First-principles data

| crystal | space group | case | functional | remark | result |
|---|---|---|---|---|---|
| Sr3Mg2Au3Sn | Amm2 | (010) surface, 20.2 Å film | HSE06 | - | DOS within ~0.2 eV of E_F 0.502 states/eV per atom |
| tetragonal AlTa2 | I41/amd, #141 | neutral nitrogen interstitial, cell size N_atoms = 24 | HSEsol | - | DOS within ~0.4 eV of E_F 0.365 states/eV per atom |
| monoclinic Zr3C2O | C2/m, #12 | - | r2SCAN | - | ΔE_f -1.73 eV atom⁻¹ |
| monoclinic PbGe2Br6 | C2/m, #12 | isolated sheet, 1 monolayer | mBEEF | - | electron affinity (EA) 4.20 eV |
| monoclinic NiPd2CoFe3Mn | C2/m, #12 | - | HSE06 | - | calculated E_g 0.00 eV |
| Ir3Cu4Al3 | P2/m | - | r2SCAN | - | cell volume per atom 13.7 Å³ per atom |
| cubic Mg2Ca6O(111) surface | Fm-3m, #225 | film 5.8 angstroms in thickness | HISS | - | calculated E_g 0.00 eV |
| triclinic CaGe2O5 | P-1, #2 | selenium-for-oxygen substitution (site 3 of 5), 10% Se-doped | HSE06 | - | calculated largest spacing between adjacent energy levels near the Fermi level 3.257 eV; calculated energy separation between the highest filled and lowest empty states 3.257 eV |
| cubic Ir3V | Pm-3m, #221 | - | r2SCAN | - | ΔE_f -0.53 eV atom⁻¹ |
| rhombohedral Y8CSe3S4 | R-3m, #166 | neutral native yttrium interstitial, 32-atom cell, chemical potentials of the pure elements | MS-B86bl | doubtful: it includes the strain energy of another functional's geometry | formation enthalpy 5.11 eV |
| monoclinic ordered Sn0.5Ge0.1875Si0.3125 | Pm, #6 | bismuth-for-tin substitution (site 7 of 8), 1 out of 16 | vdW-DF2 | doubtful: it includes the strain energy of another functional's geometry | substitution energy E_sub 0.51 eV |
| orthorhombic Al4Pu(100) surface | Imma, #74 | film 8.8 angstroms in thickness | PET-OMat-S (machine-learned potential) | not the ground state | surface formation energy 1.15 J/m^2 |
| orthorhombic PtS2 | Pbca, #61 | isolated sheet, 4 layers thick | SCAN+rVV10 | - | electron affinity (EA) 3.86 eV |
| orthorhombic ZrSc3N4 | Cmmm, #65 | - | r2SCAN+D3(BJ) | - | DOS within ~0.4 eV of E_F 0.155 states/eV per atom |
| Sc3RhAl3Si2 | P-62m | - | PBEsol | - | cell volume per atom 16.7 Å³ per atom |
| monoclinic Ni3Pt4TiSi8 | Pm, #6 | neutral titanium antisite on the nickel site (site 2 of 3), 32-atom cell, chemical potentials of the pure elements | r2SCAN | - | formation enthalpy 0.02 eV |
| Nb4AsP3 | Pm | Pb substituting for As (site 2 of 2), 1 in 4 | r2SCAN+rVV10 | - | substitution energy E_sub 3.51 eV |
| CaPdAuGa2 | P4/nmm | (100) surface, 8.4 Å film | HSE06 | doubtful | DOS within ~0.2 eV of E_F 0.511 states/eV per atom |
| hexagonal Al3PtMg3Ge2 | P-62m, #189 | - | MS-PBEl | doubtful | DOS within ~0.4 eV of E_F 0.230 states/eV per atom |
| orthorhombic GaPd5Pt6(001) surface | Immm, #71 | film 11.7 angstroms in thickness | PBEsol | - | surface formation energy 2.05 J/m^2 |
| MoO2Cl2 | - | hydrogen-for-oxygen substitution (site 2 of 2) in a sheet, 1 out of 8 | r2SCAN | - | net spin magnetization integrated over the cell 1 Bohr magnetons |
| rhombohedral Ga5N2As2Sb(11-20) surface | R3m, #160 | film 5.6 angstroms in thickness | PBEsol | - | IP 4.94 eV |
| triclinic AgInAs2 | P-1, #2 | - | PBEsol | - | a-axis lattice constant 3.643 Å; lattice parameter b 4.312 Å; unit-cell edge length c 6.128 Å; crystal density 7.123 g/cc; average nearest-neighbor distance ⟨d_NN⟩ 2.588 Å; mean bond length at the Ag site for 6-fold coordination 2.736 Å |
| tetragonal ScNdGe(001) surface | I4/mmm, #139 | film 7.9 angstroms in thickness | r2SCAN | - | DOS within ~0.2 eV of E_F 1.854 states/eV per atom; spin polarization near the Fermi level 90.15 %; maximum site-projected spin moment 3.420 Bohr magnetons |